Simulation summary

zirconium selenide (ZrSe2) (space group P-3m1), P substituting for Se, +0.75% biaxial strain in the (0001) plane, 1/18 doping by LDA (remark: doubtful: it includes the strain energy of another functional's geometry) → substitution energy E_sub 1.72 eV
rock-salt ZnO (space group Fm-3m), (001) surface, 17.1 Å film by PBEsol → electron affinity 4.40 eV; vs lab value: ZnO (P63mc): electron affinity = 4.2 eV (approximate value)
Tl2ZnGeSe4 (space group I-42m), neutral Ge vacancy, 32-atom cell by PBEsol → avg. 1NN radial relaxation around the defect (+ outward, − inward) 0.350 Å, max. displacement of host atoms 0.571 Å
TaTi3Si3Ge (space group Pmm2), Ga substituting for Ge, sublattice concentration 1/4 by r2SCAN → average DOS within approximately ±0.4 eV of the Fermi level 0.534 states/eV per atom
indium gallium nitride (In2GaN3) (space group P3m1), (11-20) slab, t_film = 3.4 Å by PBEsol → mean nearest-neighbor separation 1.937 Å, film thickness measured between the outermost atomic centers 1.980 Å, minimum distance between any two atoms 1.839 Å
rock-salt LiCl (space group Fm-3m), (001) slab, t_film = 7.7 Å by PBE → specific surface energy 0.12 J m⁻²
FeTeS (space group Pmn21), (100) slab, t_film = 9.0 Å by SevenNet-l3i5 (machine-learned potential) → specific surface energy 0.64 J m⁻²
Ga6Te3Se2S, free-standing 2D crystal by MACE-MPA-0 (machine-learned potential) → E_mix (reference: Ga2TeSe and Ga2TeS sheets of the same type) -0.587 meV per atom
ordered Si0.5Ge0.25Sn0.25 (space group R3m), (11-20) slab, H-passivated thin film, t = 4.1 Å by PBE → computed min. direct gap 1.973 eV
titanium tantalum niobium carbide (TiTa3Nb2C3) (space group Cm) by r2SCAN → average DOS within approximately ±0.4 eV of the Fermi level 0.411 states/eV per atom
CaAgAs (space group P-62m) by PBE+D3(BJ) (remark: doubtful: it includes the strain energy of another functional's geometry) → formation enthalpy -0.83 eV/atom
AlN (space group F-43m) by PBE → average electronic part of the relative permittivity 4.583; vs lab value: electronic permittivity = 4.2 (zinc blende)
intermetallic Ru2Al3 (space group I4/mmm), neutral vacant Al site (next to 9 Al and 5 Ru), in the ruthenium-rich limit, using a cell of 45 atoms by PBEsol (remark: doubtful) → formation energy E_f 1.81 eV
LiInAsCl (space group R3m), (11-20) slab, t_film = 8.4 Å by PBE+D4 (remark: doubtful: it includes the strain energy of another functional's geometry) → specific surface energy 0.45 J m⁻²
barium cadmium arsenide (Ba2CdAs2) (space group Cmc21) by r2SCAN → computed min. direct gap 0.779 eV
scandium aluminum indium nitride (Sc3Al2InN6) (space group Cm) by r2SCAN → D_calc 5.025 g/cm³, mean nearest-neighbor separation 2.118 Å, a 9.799 Å, length of lattice vector b 4.472 Å, unit-cell parameter c 6.161 Å, ∠(a, c) of the conventional cell 108.3 deg